{"formula": "monoclinic Ag-Cu-Ni-Sn compound Ag4CuNiSn2", "sg": "No. 6", "xc": "DFT (PBE)", "formation energy per atom [eV per atom]": 0.0}
{"formula": "alpha-LiAlO2", "sg": "No. 166", "case": "+2% biaxial strain parallel to (0001), zero out-of-plane strain", "xc": "PBE+D3(BJ)", "remark": "without LO-TO splitting", "maximum zone-center phonon frequency (no LO-TO splitting) [1/cm]": 693}
{"formula": "orthorhombic LaTiNO2", "sg": "No. 51", "xc": "r2SCAN meta-GGA", "a [Å]": 5.618, "cell length b [Å]": 3.852, "cell length c [Å]": 5.680, "D_calc [g/cm3]": 6.289, "mean nearest-neighbor separation [Å]": 2.082}
{"formula": "rhombohedral Ga5Al3P4As4", "sg": "No. 160", "xc": "DFT (PBEsol)", "formation energy per atom [eV per atom]": -0.4}